Ti2FePd (P4/mmm)
functional: DFT (r2SCAN)
field gradient Vzz (Ti): 0.16 ×10²¹ V/m²
field gradient's asymmetry (Ti): 0.00
quadrupole coupling size (Ti): 0.937 MHz
highest NQR line (Ti): 0.201 MHz
field gradient Vzz (Fe): 1.79 ×10²¹ V/m²
field gradient's asymmetry (Fe): 0.00

RbPbRhCl6 (P312)
functional: r2SCAN+rVV10
field gradient Vzz (Rh): 1.05 ×10²¹ V/m²
field gradient's asymmetry (Rh): 0.00
field gradient Vzz (Cl): 17.3 ×10²¹ V/m²
field gradient's asymmetry (Cl): 0.47
quadrupole coupling size (Cl): 34.1 MHz
highest NQR line (Cl): 17.7 MHz

RhBiSb (P21/c)
functional: DFT (r2SCAN)
field gradient Vzz (Rh): 5.07 ×10²¹ V/m²
field gradient's asymmetry (Rh): 0.63
field gradient Vzz (Bi): -49.8 ×10²¹ V/m²
field gradient's asymmetry (Bi): 0.81
quadrupole coupling size (Bi): 508 MHz
highest NQR line (Bi): 80.0 MHz

BaNdAgS3 (Cmcm)
functional: r2SCAN+rVV10
field gradient Vzz (Ag): 2.90 ×10²¹ V/m²
field gradient's asymmetry (Ag): 0.90
field gradient Vzz (Ba): -1.72 ×10²¹ V/m²
field gradient's asymmetry (Ba): 0.58
quadrupole coupling size (Ba): 9.82 MHz
highest NQR line (Ba): 5.18 MHz

CsRbSn2Bi2 (P3m1)
functional: r2SCAN+rVV10
field gradient Vzz (Cs): -7.63 ×10²¹ V/m²
field gradient's asymmetry (Cs): 0.00
quadrupole coupling size (Cs): 0.633 MHz
highest NQR line (Cs): 0.136 MHz
field gradient Vzz (Rb): -2.26 ×10²¹ V/m²
field gradient's asymmetry (Rb): 0.00

HfGe2F8 (C2/m)
functional: r2SCAN+rVV10
field gradient Vzz (Hf): 6.70 ×10²¹ V/m²
field gradient's asymmetry (Hf): 0.92
quadrupole coupling size (Hf): 546 MHz
highest NQR line (Hf): 106 MHz
field gradient Vzz (Ge): -21.2 ×10²¹ V/m²
field gradient's asymmetry (Ge): 0.04

BaSrPd10 (Pmmm)
functional: DFT (r2SCAN)
field gradient Vzz (Ba): 6.64 ×10²¹ V/m²
field gradient's asymmetry (Ba): 0.02
quadrupole coupling size (Ba): 37.9 MHz
highest NQR line (Ba): 19.0 MHz
field gradient Vzz (Sr): 5.20 ×10²¹ V/m²
field gradient's asymmetry (Sr): 0.02

Pb2CdUO6 (P21/c)
functional: DFT (r2SCAN)
field gradient Vzz (Pb): -11.8 ×10²¹ V/m²
field gradient's asymmetry (Pb): 0.25
field gradient Vzz (Cd): 6.33 ×10²¹ V/m²
field gradient's asymmetry (Cd): 0.80
field gradient Vzz (U): -23.6 ×10²¹ V/m²
field gradient's asymmetry (U): 0.23

CuSnOS (P4/nmm)
functional: r2SCAN+rVV10
field gradient Vzz (Cu): -0.32 ×10²¹ V/m²
field gradient's asymmetry (Cu): 0.00
quadrupole coupling size (Cu): 1.71 MHz
highest NQR line (Cu): 0.857 MHz
field gradient Vzz (Sn): -25.7 ×10²¹ V/m²
field gradient's asymmetry (Sn): 0.00

Co5Ni2Ga (Amm2)
functional: DFT (r2SCAN)
field gradient Vzz (Ga): 0.91 ×10²¹ V/m²
field gradient's asymmetry (Ga): 0.04
quadrupole coupling size (Ga): 3.77 MHz
highest NQR line (Ga): 1.88 MHz

Eu6CrSi2S14 (P3)
functional: DFT (r2SCAN)
field gradient Vzz (Cr): 0.49 ×10²¹ V/m²
field gradient's asymmetry (Cr): 0.00
quadrupole coupling size (Cr): 1.77 MHz
highest NQR line (Cr): 0.885 MHz

K8Au2OSe (Cmmm)
functional: DFT (r2SCAN)
field gradient Vzz (O): 0.93 ×10²¹ V/m²
field gradient's asymmetry (O): 0.12
quadrupole coupling size (O): 0.578 MHz
highest NQR line (O): 0.173 MHz
field gradient Vzz (Se): -7.47 ×10²¹ V/m²
field gradient's asymmetry (Se): 0.51